DFT results

At the PBE+D3(BJ) level, a sheet of TaAsCl (space group No. 160) (1 monolayer) shows a cleavage energy of 0.5 J/m².
At the optB88-vdW level, a sheet of Nb2O5 (space group P21/m) (1 layer) shows a calculated smallest direct gap of 2.745 eV. Experimentally, bulk Nb2O5 (orthorhombic, Pbam) has a band gap of 3.5 eV.
At the DFT-PBEsol level, ordered CsBr0.5Cl0.5 (space group No. 166) shows a formation energy of -2.0 eV per atom.
According to DFT-PBE, Sn substituting for As (SnAs) (next to 1 Ga and 3 In) in ordered In0.5Ga0.5As (space group No. 156) (1 of 18 replaced) (remark: doubtful) has a net spin moment of the cell of 0.500 μB and a largest spin moment on one atom of 0.057 μB.
At the r²SCAN+rVV10 level, Ni substituting for Co (NiCo) in fluorite-type cobalt disilicide (1 of 8 replaced) shows a density of states within about 0.4 eV of the Fermi level of 0.280 states/eV per atom.
According to DFT (LDA), Sc substituting for Sr (site 2 of 2) in Sr3Ca2O5 (space group C2/m) (1 in 9) has a substitution energy of -0.3 eV.
According to PBE+D3(BJ), a sheet of 1T-PtSe2 (space group P-3m1) (2 layers) has a cleavage energy of 0.7 J/m².
At the DFT-PBE level, elemental silver (space group No. 166) shows a lattice constant a of 2.913 Å, a lattice constant c of 21.84 Å, a density of 10.04 g/cm³, a mean distance to the nearest neighbour of 2.913 Å and a shortest distance between two atoms of 2.913 Å. Experiment gives Ag (Fm-3m) a density of 10490 kg/m³ (>99% pure).